Computed values

1. Y3RuIn3Ge2 (P-62m), (10-10) surface, 12.5 Å film: MS0 (remark: doubtful: it includes the strain energy of another functional's geometry) γ_surf 1.2 J m⁻²
2. ScAuIn (P6_3/mmc, no. 194), (10-10) surface, d_slab = 16.5 Å: DFT (r2SCAN) γ_surf 1.3 J m⁻²
3. RbLiTeCl6 (P312, no. 149): DFT (r2SCAN) electron band mass 1.87 m_e
4. Li2CaAg2As2 (R-3m), (10-11) surface, 7.5 Å film: DFT (PBEsol) electron affinity (EA) 3.3 eV
5. HfPt9Zn2 (P4/mmm, no. 123), Pt-site Au (site 3 of 4), 1 of 18 replaced: hybrid DFT (HSE06) density of electronic states g(E) within roughly 0.4 eV on either side of the Fermi level 0.500 states/eV per atom
6. Mg5Rh6Bi (Cmmm, no. 65): N12 density of electronic states g(E) within roughly 0.4 eV on either side of the Fermi level 0.409 states/eV per atom
7. Sr3MgIn2, (110) film, about 9 Å thick, with Sn for the outermost In: WC theoretical electronic band gap 0.0 eV
8. MoGeSi (Fmm2): hybrid DFT (HSE06) theoretical electronic band gap 0.0 eV
9. Ti6CuZn (P4/mmm), neutral Cu-on-Zn antisite, 32-atom cell: DFT (r2SCAN) average outward relaxation of the first-neighbor shell around the defect -0.010 Å, largest host-atom relaxation distance 0.017 Å
10. K2NiCl4 (I4/mmm, no. 139), (001) surface, d_slab = 15.0 Å: PBEsol+SOC density of electronic states g(E) within roughly 0.2 eV on either side of the Fermi level 0.283 states/eV per atom, max. atomic spin moment m_s 0.489 Bohr magnetons, magnitude of the largest atomic orbital magnetic moment 0.006 Bohr magnetons
11. Ba3Lu2O6 (I4/mmm, no. 139): DFT (PBEsol) volume 18 Å^3/atom
12. Mn2Rh6B (Fm-3m, no. 225), neutral B interstitial, 36-atom host supercell: DFT (r2SCAN) (remark: doubtful) total spin magnetic moment of the cell 33.83 Bohr magnetons
13. MgCd4SeTe4 (Cm, no. 8): TM theoretical lowest direct bandgap 1.102 eV
14. Y2Fe3Al (R-3m, no. 166), Y-site Zr, 1 of 8 replaced: DFT (PBEsol) density of electronic states g(E) within roughly 0.4 eV on either side of the Fermi level 0.969 states/eV per atom, spin polarisation in the vicinity of the Fermi level -20.52 %, total spin magnetic moment of the cell 14.46 Bohr magnetons, max. atomic spin moment m_s 1.578 Bohr magnetons
15. Mg2HgZn2Se5 (I-4m2, no. 119): hybrid DFT (HSE06) volume 26 Å^3/atom
16. LaPtPdIn (P-6m2, no. 187), Pt-site Ag, 1 of 8 replaced: DFT (r2SCAN) cell parameter a 4.659 Å, unit-cell parameter c 9.454 Å, doped-site bond distance d_avg, averaged over the 11 nearest neighbours 3.068 Å, relative change in mean atomic volume 0.576 %